Computed values

We ran r²SCAN+rVV10 with HSE06 band edges on the AuZn(110)/InS(100) contact, lattice match 2 (remark: this method failed a lab check: a barrier's change between two metals on one substrate) and found that its n-type Schottky barrier is 0.116 eV and its p-type Schottky barrier is 1.77 eV.

We ran r²SCAN with hybrid band edges on amorphous Ti0.5Zr0.5O1.45N0.36 on 4H-SiC (remark: a learned potential made the glass; this method failed a lab check: barrier for electrons) and found that its barrier height for electrons going from 4H-SiC to Ti0.5Zr0.5O1.45N0.36 is -0.423 eV.

We ran HSE06+SOC on InAs0.875Sb0.125/In0.5Al0.5As0.5Sb0.5 on In0.625Al0.375As(001) and found that its barrier height for electrons going from InAs0.875Sb0.125 to In0.5Al0.5As0.5Sb0.5 is 0.928 eV, its barrier height for holes going from InAs0.875Sb0.125 to In0.5Al0.5As0.5Sb0.5 is 0.00533 eV, its computed band gap of InAs0.875Sb0.125 is 0.137 eV and its computed band gap of In0.5Al0.5As0.5Sb0.5 is 1.07 eV.

When the CdSe–Zn0.75Mg0.25Se0.1875Te0.8125 heterointerface, coherently strained to (001)-oriented GaSb is calculated with HSE06+SOC, the barrier height for electrons going from CdSe to Zn0.75Mg0.25Se0.1875Te0.8125 is 1.17 eV, the barrier height for holes going from CdSe to Zn0.75Mg0.25Se0.1875Te0.8125 is -0.567 eV, the computed band gap of CdSe is 1.39 eV and the computed band gap of Zn0.75Mg0.25Se0.1875Te0.8125 is 1.99 eV.

We ran r²SCAN on D03 GaFe3 (space group Fm-3m) and found that its in-plane strain for the best match to the Si(111) substrate without symmetry breaking is 6.0 %, its MCIA on the silicon (111) substrate for mismatch up to 2% is 167 Å², its epitaxial strain on Si(111) (best simple symmetry-preserving lattice match) is 6.0 % and its epitaxial strain on Si(111) (best simple match) is 6.0 %.

We ran r²SCAN+rVV10 on a hexagonal C(0001)/BaSi2O5(100) stack and found that its shortest nearest-neighbor distance across the interface is 3.25 Å and its interface dipole is 0.0375 eV.

We ran r²SCAN with HSE06 band edges on the a-HfO2/Fe3Sn interface (remark: a learned potential made the glass; doubtful) and found that its p-type Schottky barrier is 3.45 eV.

We ran r²SCAN+rVV10 on a BeSe(110)/Gd2O3(110) stack, lattice match 2 and found that its work of separation per unit area is 0.832 J/m^2, its shortest nearest-neighbor distance across the interface is 1.47 Å and its interface dipole is 1.75 eV.

When a MoSi2N4/BiTeCl van der Waals heterostructure is calculated with r²SCAN+rVV10, the interlayer binding energy is 13.6 meV/Å², the vertical distance between the layers is 3.23 Å and the interface dipole is -0.0303 eV.

When the MgO(100)/MgMoN2(10-10) interface, lattice match 4 is calculated with r²SCAN+rVV10 with HSE06 band edges, the barrier height for holes going from MgO to MgMoN2 is -4.47 eV and the barrier height for electrons going from MgMoN2 to MgO is 0.940 eV.

When a KDyS2(10-14)/CsO(011) stack is calculated with r²SCAN+rVV10, the work of separation per unit area is 0.217 J/m^2, the shortest nearest-neighbor distance across the interface is 3.51 Å and the interface dipole is 0.699 eV.

When the InP–GaAs heterointerface, coherently strained to (001)-oriented In0.0625Ga0.9375As is calculated with HSE06+SOC, the barrier height for electrons going from InP to GaAs is 0.120 eV, the barrier height for holes going from InP to GaAs is -0.305 eV, the computed band gap of InP is 1.42 eV and the computed band gap of GaAs is 1.24 eV. Measurements on the interface of InP with GaAs find a conduction band offset of 0.43 eV (in size).

We ran HSE06+SOC on In0.5Ga0.5As/In0.1875Al0.0625Ga0.75As on In0.3125Al0.6875As(001) and found that its barrier height for electrons going from In0.5Ga0.5As to In0.1875Al0.0625Ga0.75As is 0.164 eV, its barrier height for holes going from In0.5Ga0.5As to In0.1875Al0.0625Ga0.75As is 0.0491 eV, its computed band gap of In0.5Ga0.5As is 0.715 eV and its computed band gap of In0.1875Al0.0625Ga0.75As is 0.927 eV.

We ran r²SCAN+rVV10 on Fm-3m Cu(100) on Pm-3m Ti3AlN(100) and found that its work of separation per unit area is 3.15 J/m^2, its shortest nearest-neighbor distance across the interface is 2.40 Å and its work function of Cu minus that of Ti3AlN is 0.476 eV.

When Fm-3m Al(110) on R-3 Ba2BiSbO6(11-20) is calculated with r²SCAN+rVV10 with HSE06 band edges (remark: this method failed a lab check: a barrier's change between two metals on one substrate), the n-type Schottky barrier is 0.684 eV and the p-type Schottky barrier is 2.02 eV.

We ran r²SCAN+rVV10 with HSE06 band edges on the V(110)/ZnTe(110) contact (remark: this method failed a lab check: a barrier's change between two metals on one substrate) and found that its n-type Schottky barrier is 0.656 eV and its p-type Schottky barrier is 1.38 eV.

We ran r²SCAN+rVV10 with HSE06 band edges on the trigonal La2O3(0001)/PbTe(100) interface and found that its barrier height for holes going from La2O3 to PbTe is -2.24 eV and its barrier height for electrons going from PbTe to La2O3 is 2.65 eV.

We ran r²SCAN+rVV10 on a TiB2(0001)/Cu(111) stack, lattice match 3 and found that its work of separation per unit area is 4.34 J/m^2, its shortest nearest-neighbor distance across the interface is 2.42 Å and its work function of TiB2 minus that of Cu is -0.0583 eV.

We ran r²SCAN+rVV10 on the Rh(001)/SrO-terminated SrTiO3(001) interface and found that its interface distance d_int is 2.34 Å.

We ran r²SCAN on the 4H-SiC–a-Si0.7Y0.3O1.85 interface (remark: a learned potential made the glass) and found that its dielectric film density is 3.13 g cm⁻³ and its optical dielectric constant of the insulator is 2.60.

We ran r²SCAN with HSE06 band edges on a Na/AlAs(110) Schottky contact (remark: this method failed a lab check: a barrier's change between two contacts on one III–V crystal; this method failed a lab check: a barrier's change between two nitrides or other such compounds on Si or Ge) and found that its n-type Schottky barrier is 0.736 eV and its p-type Schottky barrier is 1.26 eV.

When a GaCoMn(001) slab (space group I4mm) is calculated with r²SCAN, the surface energy is 1.53 J/m^2.

When a Cd/InAs(100) Schottky contact is calculated with r²SCAN, the energy per unit interface area is 0.403 J/m^2.

When TaAs (space group I41md) is calculated with r²SCAN, the mean atomic volume is 17.3 Å³ per atom.

We ran r²SCAN+rVV10 on Pm-3m SrZrO3(110) on P42/mnm MgF2(110), fit 3 and found that its work of separation per unit area is 1.56 J/m^2, its shortest nearest-neighbor distance across the interface is 1.96 Å and its interface dipole is -1.23 eV.

When a Ta4N5(001)/rock-salt NbN(100) stack is calculated with r²SCAN+rVV10, the work of separation per unit area is 3.58 J/m^2, the shortest nearest-neighbor distance across the interface is 2.11 Å and the work function of Ta4N5 minus that of NbN is -0.0376 eV.

When a Na(111)/Nb2C(100) stack is calculated with r²SCAN+rVV10, the work of separation per unit area is 1.49 J/m^2, the shortest nearest-neighbor distance across the interface is 2.56 Å and the work function of Na minus that of Nb2C is -0.807 eV.

When the BP(110)/Ge(110) interface is calculated with r²SCAN+rVV10 with HSE06 band edges, the barrier height for holes going from BP to Ge is -0.824 eV and the barrier height for electrons going from Ge to BP is 0.455 eV.

We ran r²SCAN with HSE06 band edges on Pb on BAs(001) (remark: this method failed a lab check: a barrier's change between two contacts on one III–V crystal; this method failed a lab check: a barrier's change between two nitrides or other such compounds on Si or Ge) and found that its n-type Schottky barrier is 1.42 eV and its p-type Schottky barrier is 0.336 eV.

When a LaPd3(110)/CuTe(001) stack is calculated with r²SCAN+rVV10, the work of separation per unit area is 1.45 J/m^2, the shortest nearest-neighbor distance across the interface is 2.55 Å and the work function of LaPd3 minus that of CuTe is -0.359 eV.

We ran r²SCAN+rVV10 on a fcc Co(100)/Pd(100) stack and found that its work of separation per unit area is 4.32 J/m^2, its shortest nearest-neighbor distance across the interface is 2.45 Å and its work function of Co minus that of Pd is -0.691 eV.

When a Mo2GaC(0001)/SrAgP(10-10) stack is calculated with r²SCAN+rVV10 (remark: this method failed a lab check: work of separation), the work of separation per unit area is 2.76 J/m^2.